At the r2SCAN+rVV10 level, P42/nmc Sr:ZrO2 (6.25% Sr on the cation sublattice, 3.12% compensating V_O on the O sublattice, dopants filling adjacent (010) cation planes in sequence, indexed in the polar-phase cell) (no applied stress or strain, modeled with a Zr30Sr2O62 cell) (remark: this method missed its lab check) shows a mean static dielectric constant at fixed strain of 33.9, an ε_min^S (static, smallest principal value) of 30.3, an intermediate principal static dielectric constant at constant strain of 34.0 and a greatest principal value of the static relative permittivity tensor at zero strain change of 37.5.
According to LDA, ZrO2 with the monoclinic P21/c crystal structure (polar-phase (111) in-plane lattice, ε∥ = -3%, this phase in its lowest-energy epitaxial orientation) (remark: not checked against measurements) has a mean static dielectric constant at fixed strain of 20.1, an εr,⊥ (static, clamped), long axis ~55° and twofold axis ~55° to the film's normal, normal within its acute angle of 21.6, a mean electronic dielectric constant of 5.38, an ε_min^S (static, smallest principal value) of 15.8, an intermediate principal static dielectric constant at constant strain of 20.4 and a greatest principal value of the static relative permittivity tensor at zero strain change of 24.1.
According to LDA, (Al, P) co-doped monoclinic Hf0.5Zr0.5O2 (P21/c) with 9.38% Al and 9.38% P on the cation sites (relaxed lattice parameters and positions (zero stress), one Hf13Zr13Al3P3O64 SQS, no configurational averaging) has a mean static dielectric constant at fixed strain of 18.0, an ε_min^S (static, smallest principal value) of 15.6, an intermediate principal static dielectric constant at constant strain of 18.4 and a greatest principal value of the static relative permittivity tensor at zero strain change of 20.0.
At the r²SCAN level, polar orthorhombic (Pca21) Hf0.5Zr0.5O2 with Al on 6.25% of the cation sites and compensating vacancies on 1.56% of the O sites ((111) film at +2% biaxial strain, one quasi-random Hf15Zr15Al2O63 cell) (remark: not checked against measurements) shows a mean static dielectric constant at fixed strain of 26.6, a low-frequency dielectric constant along the growth direction at constant strain of 27.4, a mean electronic dielectric constant of 4.73, a static k value along the long a-axis at fixed strain of 21.0, a static relative permittivity εr along the b axis at constant strain of 28.1 and a κ along the polar axis c (static, fixed strain) of 30.7.